Zr₆BiSb₂O₆ (Fmmm, No. 69)
functional: MACE-MPA-0 (machine-learned potential)
bulk modulus K: 105 GPa

CoPt₈ (I4/mmm, No. 139)
functional: MACE-MPA-0 (machine-learned potential)
bulk modulus K: 255 GPa